DFT results

crystal	space group	system	functional	remark	result
C substituting for O near the a-HfO2/a-In2O3 interface	-	distance from interface 1 into the amorphous In2O3: 2.3 Å	TASK	one site in one model; shallow levels aren't counted; includes a wider rearrangement of the stack	equilibrium charge state over the entire bandgap of amorphous In2O3 6 e
the reaction SiCl4* → SiCl3* + Cl* on Si-terminated NbSi2(10-12) precovered with 13.7 Si per nm²	-	1.53 nm² cell	RPBE//rev-vdW-DF2	the layer has a lower arrangement that the search missed	transition-state energy relative to the gas-phase reactant 0.84 eV
NbC	Fm-3m	Ni_Nb center	PBEsol on r²SCAN geometries	not checked against measurements; the ideal crystal is unstable in this method	dissolution energy of Ni with elemental bulk Ni and Nb as reference states 4.06 eV
TiSi2	Cmcm	Zn on Si's site, the lowest of the inequivalent sites	PBEsol on r²SCAN geometries	not checked against measurements	dissolution energy of Zn with elemental bulk Zn and Si as reference states 0.25 eV
amorphous SiBCN with 8% H (modelled as Si28B24N54C8H10)	-	reaction B-N + HBr → B-Br + H-N of one molecule with one B-N bond, at one 1.44 Å bond picked as typical, with the attacked B bonded to 2 N and 1 C, and the leaving N to 2 B and 1 Si at angles of 98° and 129° to the bond, in the product	r²SCAN+rVV10	the glass is a bond-switching model; the attacked bond doesn't fully break	Bader charge on the attacked B atom 2.04 e; q_Bader(leaving N) -1.97 e; q_Bader(Br of the molecule) -0.58 e; Bader charge of the transferred hydrogen 0.42 e
sublimation In2(C2H6NO)2(Et)4(s) → In2(C2H6NO)2(Et)4(g) (C2H6NO has SMILES NCC[O-])	-	molecular crystal, P21/c symmetry, primitive-cell Z = 2, hypothetical structure with the Al analogue as template	PBE0-D4//rev-vdW-DF2	the same calculation in rev-vdW-DF2 missed its lab check on differences between like compounds	static sublimation energy without vibrational contributions 117.3 kJ mol⁻¹; Δ_subH at 298 K 113.6 kJ mol⁻¹; D4 dispersion correction to the static sublimation energy 112.3 kJ mol⁻¹
amorphous gallium zinc oxide with an atomic Ga:Zn ratio of 2:1	-	Zn atom (bonded to 4 O; 3.32 Å from the defect) at interstitial H (charge +1; as a hydroxyl; nearest metals Zn at 2.4 Å, Ga at 2.5 Å, Ga at 2.8 Å, Ga at 2.8 Å and Ga at 2.9 Å)	LAK on r²SCAN geometries	such values missed their lab check; a learned potential made the glass; includes a lasting rearrangement of the glass	⁶⁷Zn quadrupole coupling C_Q (eQV_zz/h) -17.8 MHz
NiSi2	Fm-3m	Al migration by the vacancy mechanism, on Si's site, paired with a vacancy of Si	r2SCAN	this method missed its lab check; an upper bound	E_a for diffusion at constant c_v 1.48 eV
amorphous indium gallium oxide with an atomic In:Ga ratio of 1:5	-	In atom (bonded to 6 O at 2.05 to 2.48 Å), quenched sample no. 6, free of defects	HSE06 on r²SCAN geometries	such values missed their lab check, which had only other elements; a learned potential made the glass	¹¹⁵In NQCC (C_Q) -247 MHz
dissociation of adsorbed Ir(CH2CHCH2)3 to adsorbed Ir(CH2CHCH2)2 and CH2CHCH2 on the Ir(211) surface with CO preadsorbed at a coverage of 7.7 nm⁻²	-	surface cell area 1.82 nm²	RPBE//rev-vdW-DF2	the reactant is unbound in this method, so this means little	energy barrier for the surface reaction from the adsorbed initial state 0.67 eV
added Ga atom in a-MoN	-	starting positions at the largest voids, after relaxation, mean over sites	RPBE on r²SCAN geometries	not checked against measurements; a learned potential made the glass	solution energy with bulk gallium as the reference state 0.70 eV
zircon-type HfSiO4	-	N_O center, spin magnetic moments of 1 and 0 μB in charge states 0 and -1, respectively	r2SCAN	from an extrapolated curve; such barriers missed their lab check, and real ones can be far lower	classical barrier for hole capture at charge state -1 (configuration-coordinate diagram) 0.11 eV